Computed values

Crystal  Space group  Case  Method  Result
TaWMo₂  Cmm2, no. 35  -  PW91  average DOS within approximately ±0.2 eV of the Fermi level 0.448 states/eV per atom; mean carrier speed at the Fermi energy 6.878 10⁵ m/s
AlB₂N₃ (112̄0) surface  P3m1, no. 156  thickness t = 5.5 Å  PBEsol  E_vac − E_CBM 2.6 eV
NbWS₂Se₂  Cm, no. 8  -  PBE+D3(BJ)  ΔHf -0.9 eV/atom
Ga2Al3P5  Cm  -  HSE06@PBE  calculated direct band gap 2.790 eV